DFT results

| crystal | system | functional | remark | Mo 3d5/2 binding energy (referenced to the vacuum level of the adsorbate-free surface, calibrated to one measured line) [eV] |
|---|---|---|---|---|
| bare Ge(100) slab with p(2×2) dimer buckling | Mo atom (bonded to O and 4 Cl) of intact adsorbed MoOCl4, coverage 0.78 per nm² | r2SCAN ΔSCF on r2SCAN+rVV10 geometries | its lab check passed, but had no case like this; its calibration, in a metal, may not carry over; at best metastable, as a reacted form is lower; less sure, as electrons probably drifted into a level that the hole pulls down; less sure for a transition metal in a compound | 235.05 |